Computed values

Calculations on ordered Mg0.25Cd0.25Zn0.5O (space group #160) with GGA-PBEsol yield a V/N of 12.8 Å³/atom. Calculations on BaCa2LaIr (space group #123) (in the BaCa2LaNi lattice) with optB88-vdW yield a calculated Eg of 0.00 eV. With GGA-PBEsol, we obtain for ordered Cd0.75Hg0.25Se0.5Te0.5 (space group #156) a V/N of 31.2 Å³/atom. With r²SCAN, we obtain for ordered In0.4Al0.6As0.4Sb0.6 (space group #44) a calculated Eg^dir of 0.973 eV. Calculations on Ta3Pd (space group #223) with r²SCAN yield an electronic density of states near the Fermi level (within about 0.2 eV) of 1.004 states/eV per atom, a Hill shear modulus of 94.67 GPa, a modulus of elasticity (Hill average) of 248.4 GPa, an elastic tensor component C11 of 425.1 GPa, an elastic tensor component C12 of 118.1 GPa and an elastic tensor component C44 of 67.77 GPa. Calculations on Mn2GeSe4 (space group #121) with DFT-LDA yield a heat of formation of -0.27 eV per atom. Calculations on L12 Pd3Sn (space group Pm-3m) (+2.4% biaxial strain in the (001) plane) with GGA-PBEsol yield an energy relative to the unstrained structure of 10.09 meV atom⁻¹ and an average in-plane stress (σxx + σyy)/2 (tensile > 0) of 4.505 GPa. With r²SCAN, we obtain for TaMoVCrC2 (space group P4mm) (+1% uniaxial strain along [110]) a ⟨ε⊥⟩ of -0.175 %. Calculations on HfNb3N4 (space group #139) with BEEF-vdW yield a heat of formation of -1.10 eV per atom. Calculations on Ta3V2N5 (space group P-6m2) with SevenNet-0 (machine-learned potential) yield a Hill shear modulus of 74.92 GPa, a modulus of elasticity (Hill average) of 206.4 GPa, an elastic tensor component C11 of 437.1 GPa, an elastic tensor component C12 of 207.9 GPa, an elastic tensor component C13 of 147.9 GPa and an elastic tensor component C33 of 663.1 GPa. With GGA-PBEsol, we obtain for VFeCoIn (space group #216) (remark: not the ground state) a ρ of 9.040 g cm⁻³, a mean NN distance of 2.558 Å, a unit-cell edge length a of 5.907 Å and an average In-site bond length (8 nearest neighbors) of 2.558 Å. Calculations on CaTiIr (space group #129) with rev-vdW-DF2 yield an electronic density of states near the Fermi level (within about 0.2 eV) of 1.207 states/eV per atom.